DFT results

Q: What does r2SCAN ΔSCF on r2SCAN+rVV10 geometries give for an O atom (bonded to C; O-C 1.17 Å; one of 3 alike) of intact adsorbed Mo(CO)6 on bare Pt(111) (coverage 0.94 per nm²) (remark: not checked against measurements; at best metastable, as a reacted form is lower)?
A: The core-level shift (CLS) of O 1s, after addition of the surface's pre-adsorption work function, with respect to O bound to C in the free hexacarbonylmolybdenum(0) molecule is -2.69 eV, the initial-state part of the O 1s shift (relative to O bonded to C in gaseous hexacarbonylmolybdenum, after adding the adsorbate-free surface's work function) is -0.18 eV and the final-state (screening) part of the O 1s shift (relative to O bonded to C in gaseous hexacarbonylmolybdenum, after adding the adsorbate-free surface's work function) is -2.51 eV.

Task: estimate the r2SCAN ΔSCF result for Hf_La in hexagonal La2O3 in P-3m1, #164 (charge +1, on the O site with 4 La at 2.37 to 2.45 Å, atom: O with 4 La at 2.30 to 2.57 Å and 3 O at 2.85 to 2.87 Å, part of the defect) (remark: such values missed their lab check).
Answer: O 1s BE shift referenced to the mean over O sites in the pristine host -0.03 eV, initial-state contribution to the O 1s core-level shift relative to the average over O sites in the perfect crystal -0.19 eV and screening contribution to the O 1s binding-energy shift vs. the oxygen site average in the pristine crystal 0.16 eV

Q: What does r2SCAN ΔSCF give for an O atom (neighbours Ga at 1.85 Å (which has 5 O), Ga at 1.87 Å (4 O), Ga at 2.02 Å (5 O); 1.45 Å from the defect) at an O vacancy (charge +2; the missing O was bonded to 3 Ga; nearest metals Ga at 1.8 Å, Ga at 2.0 Å, Ga at 2.4 Å, Ga at 3.2 Å and Ga at 3.2 Å) in amorphous oxide of Ga and Zn in the atomic ratio 5:1 (remark: not checked against measurements; a learned potential made the glass; without the cell's charged background, about 0.2 eV higher per unit of positive charge)?
A: The O 1s chemical shift in binding energy, referenced to the average of all O sites in the defect-free film is 0.20 eV.

Q: What does PBEsol ΔSCF on HSE06 geometries give for an O atom (bonded to 2 Hf at 1.99 to 2.66 Å and 1 Zr at 2.02 Å; 2.9 Å from the defect's centre; 3.1 Å into the orthorhombic Hf0.5Zr0.5O2 from the interface) at an O vacancy (charge 0; 4.5 Å into the orthorhombic Hf0.5Zr0.5O2 from the interface) in a stack of interface model of orthorhombic Hf0.5Zr0.5O2(100) on a-SiO2 (remark: atoms' shifts narrowly missed their lab check; one small model of the interface; the alloy is an ordered stand-in)?
A: The O 1s chemical shift relative to the same atom in the absence of the defect is -0.12 eV, the O 1s binding-energy shift excluding final-state screening, vs. the same atom with no defect is -0.03 eV and the final-state contribution to the O 1s core-level shift relative to the same atom without the defect is -0.09 eV.

Task: estimate the LAK ΔSCF on r2SCAN geometries result for the O atom (of those within 4 Å) whose 1s level changes most at an O vacancy holding one H (charge +1) in In-Ga-Zn oxide (amorphous, 1:3:2 metal atomic ratio) (remark: not checked against measurements; a learned potential made the glass; without the cell's charged background, about 0.2 eV higher per unit of positive charge; some sites include a lasting rearrangement of the glass).
Answer: O 1s ⟨ΔEb⟩ over the 3 sites with bonds to 1 In, 2 Ga and 1 Zn (zero at the mean O binding energy of the film without defects) 0.45 eV

Q: What does PBEsol ΔSCF on r2SCAN geometries give for a nearest-neighbor W_Hf–La_Zr pair in HfZrO4 in Pc, #7 (polar orthorhombic phase, Hf and Zr in alternate (001) planes, charge +1, atom: O with 1 W at 1.84 Å, 1 Hf at 2.36 Å and 1 Zr at 2.39 Å, 1.8 Å from the defect) (remark: such values missed their lab check)?
A: The O 1s binding energy shift with respect to the corresponding site in the pristine bulk is 1.04 eV and the O 1s BE shift referenced to the mean over O sites in the pristine host is 0.81 eV.

Q: What does PBEsol ΔSCF on r2SCAN geometries give for an O atom (bonded to 2 Zr at 2.06 to 2.49 Å and 2 Hf at 2.16 to 2.23 Å; 2.3 Å from the defect's centre; 4.3 Å into the orthorhombic Hf0.5Zr0.5O2 from the electrode's outer plane that the polarization points towards) at an O vacancy (2.1 Å into the orthorhombic Hf0.5Zr0.5O2 from the electrode's outer plane that the polarization points towards) in a stack of orthorhombic Hf0.5Zr0.5O2 sandwiched between W(001) electrodes with 6.0 additional O atoms/nm² (remark: atoms' shifts narrowly missed their lab check; one small model of the interface; the stack has a lower, rebuilt form; the shift's zero is unsure by a few tenths of an eV)?
A: The O 1s core-level binding-energy shift relative to the mean line 3 to 5.5 Å from the metal in the defect-free orthorhombic Hf0.5Zr0.5O2 is 0.46 eV, the initial-state part of the O 1s shift (relative to the mean line 3 to 5.5 Å from the metal in the orthorhombic Hf0.5Zr0.5O2 without the defect) is 0.54 eV and the final-state (screening) part of the O 1s shift (relative to the mean line 3 to 5.5 Å from the metal in the orthorhombic Hf0.5Zr0.5O2 without the defect) is -0.08 eV.

Q: What does RPBE ΔSCF on r2SCAN+rVV10 geometries give for an O atom (bonded to 3 Ta of the surface) of adsorbed atomic O on pristine tantalum (110) substrate (surface coverage 0.81 nm⁻²) (remark: not checked against measurements)?
A: The EB(O 1s) + Φ(adsorbate-free surface) − EB(O 1s of O bonded to 2 H in gas-phase H2O) is -4.61 eV.

Task: estimate the HSE06 ΔSCF result for an O atom (bonded to 1 O at 1.45 Å and 2 Hf at 2.21 to 2.24 Å; 2.8 Å from the defect's centre; 3.0 Å into the amorphous HfO2 from the interface) at interstitial O (charge +2; 1.8 Å into the amorphous HfO2 from the interface) in a stack of amorphous HfO2 on an amorphous SiO2 substrate (remark: atoms' shifts narrowly missed their lab check; one small model of the interface; includes a wider rearrangement of the stack; atoms move off their sites).
Answer: O 1s chemical shift relative to the same atom in the absence of the defect 3.91 eV

Task: estimate the HSE06 ΔSCF on r2SCAN+rVV10 geometries result for an O atom (in a molecule with no bond to the surface; bonded to C and Si; one of 3 alike) of intact adsorbed (3-aminopropyl)triethoxysilane on α-cristobalite SiO2(101) surface with 2.4 OSi(CH3)3 and 2.4 OH groups per nm² (surface coverage 0.61 nm⁻²) (remark: not checked against measurements; one of several forms of this termination).
Answer: core-level O 1s binding-energy shift (relative to O bonded to C and Si in gaseous APTES) -0.30 eV

Q: What does r2SCAN ΔSCF give for an O atom (neighbours Ga at 1.80 Å (which has 4 O), Ga at 1.92 Å (4 O), In at 2.21 Å (6 O); 3.4 Å from the defect) at an O vacancy holding one H (charge +1; as H on metal; the missing O was bonded to 1 In and 2 Ga; nearest metals Ga at 1.6 Å, In at 2.5 Å, Ga at 2.8 Å, Ga at 2.8 Å and In at 3.2 Å) in amorphous In-Ga-Zn oxide (In:Ga:Zn = 2:3:1) (remark: not checked against measurements; a learned potential made the glass; includes a lasting rearrangement of the glass; without the cell's charged background, about 0.2 eV higher per unit of positive charge)?
A: The O 1s chemical shift in binding energy, referenced to the average of all O sites in the defect-free film is 0.02 eV.

Q: What does r2SCAN ΔSCF give for an O atom (neighbours Ga at 1.80 Å (which has 3 O), Zn at 2.06 Å (4 O), Zn at 2.11 Å (4 O), Zn at 2.16 Å (4 O); 2.41 Å from the defect) at an O vacancy (charge +2; the missing O was bonded to 2 Ga and 1 Zn; nearest metals Ga at 1.9 Å, Zn at 2.2 Å, Zn at 3.3 Å, Zn at 3.5 Å and Zn at 3.5 Å) in amorphous oxide of Ga and Zn in the atomic ratio 1:5 (remark: not checked against measurements; a learned potential made the glass; includes a lasting rearrangement of the glass; without the cell's charged background, about 0.2 eV higher per unit of positive charge)?
A: The O 1s chemical shift in binding energy, referenced to the average of all O sites in the defect-free film is 0.56 eV.

Task: estimate the r2SCAN ΔSCF on r2SCAN+rVV10 geometries result for an O atom (bonded to C and Si, and to Al of the surface) of intact adsorbed Si(OEt)4 on a-Al2O3 with OH coverage of 7.2 nm⁻² (surface coverage 0.45 nm⁻²) (remark: not checked against measurements; one small patch, and a learned potential made the glass; the surface is metastable, as it has a lower form).
Answer: ΔBE(O 1s) vs. O bonded to C and Si in TEOS(g) 1.05 eV, initial-state part of the O 1s shift (relative to O bonded to C and Si in gaseous Si(OEt)4) 2.01 eV and final-state (screening) part of the O 1s shift (relative to O bonded to C and Si in gaseous Si(OEt)4) -0.96 eV

Task: estimate the LAK ΔSCF on r2SCAN geometries result for an O atom (of a hydroxyl; neighbours In at 2.20 Å (which has 6 O), In at 2.32 Å (6 O); H at 0.980 Å; 0.98 Å from the defect) at interstitial H (charge -1; as a hydroxyl; nearest metals In at 2.5 Å, In at 2.7 Å, In at 2.8 Å, In at 3.2 Å and In at 3.3 Å) in In-Ga-Zn oxide (amorphous, 4:1:1 metal atomic ratio) (remark: a learned potential made the glass; metals trap two of the electrons, and in HSE06 such forms are almost never as stable as charge +1; includes a lasting rearrangement of the glass; without the cell's charged background, about 0.2 eV higher per unit of positive charge).
Answer: O 1s chemical shift in binding energy, referenced to the average of all O sites in the defect-free film 0.66 eV

Q: What does LAK ΔSCF on r2SCAN geometries give for an O atom (bonded to 3 Al at 1.75 to 1.94 Å; 2.4 Å from the defect's centre; 3.0 Å into the amorphous Al2O3 from the electrode's outer plane) at an O vacancy (1.2 Å outside the electrode's outer plane) in a stack of Mo(110)/amorphous Al2O3/Mo(110) with an excess of 6.2 O atoms nm⁻² (remark: atoms' shifts narrowly missed their lab check; one small model of the interface; the stack has a lower, rebuilt form)?
A: The O 1s chemical shift relative to the same atom in the absence of the defect is -0.06 eV.

Task: estimate the PBEsol ΔSCF on HSE06 geometries result for an O atom (bonded to 3 Zr at 2.12 to 2.21 Å; 1.9 Å from the defect's centre; 3.3 Å into the amorphous ZrO2 from the interface) at an O vacancy (charge 0; 4.2 Å into the amorphous ZrO2 from the interface) in a stack of amorphous ZrO2 on an amorphous Al2O3 substrate (remark: atoms' shifts narrowly missed their lab check; one small model of the interface; includes a wider rearrangement of the stack).
Answer: O 1s chemical shift relative to the same atom in the absence of the defect -0.39 eV, O 1s binding-energy shift excluding final-state screening, vs. the same atom with no defect -0.11 eV and final-state contribution to the O 1s core-level shift relative to the same atom without the defect -0.28 eV